{"compound": "tetragonal SnTiCa₂O₆", "space_group": "P4/mmm", "method": "PBE", "formation energy per atom [eV per atom]": -2.55}
{"compound": "cubic perovskite AgMgF3", "space_group": "Pm-3m", "method": "SevenNet-l3i5 (machine-learned potential)", "formation energy per atom [eV per atom]": -2.54}
{"compound": "Mn3Ru3In2C2", "space_group": "Pmmm", "method": "PBE", "remark": "not the ground state; doubtful: it includes the strain energy of another functional's geometry", "formation energy per atom [eV per atom]": 0.01}
{"compound": "hexagonal FeReAs", "space_group": "P-62m", "method": "AM05", "remark": "doubtful: it includes the strain energy of another functional's geometry", "formation energy per atom [eV per atom]": 0.05}
{"compound": "rhombohedral Nb₂Si₄C₅", "space_group": "R-3m", "method": "r²SCAN", "remark": "doubtful: it includes the strain energy of another functional's geometry", "formation energy per atom [eV per atom]": -0.11}
{"compound": "rhombohedral MgGeSi", "space_group": "R3m", "method": "PBE", "formation energy per atom [eV per atom]": 0.01}
{"compound": "cubic ZnSn₃O₄", "space_group": "Pm-3m", "method": "LDA", "remark": "doubtful: it includes the strain energy of another functional's geometry", "formation energy per atom [eV per atom]": -1.10}
{"compound": "trigonal Ni₂FeO₃", "space_group": "P-3m1", "method": "vdW-DF-C09", "remark": "not the ground state", "formation energy per atom [eV per atom]": -0.89}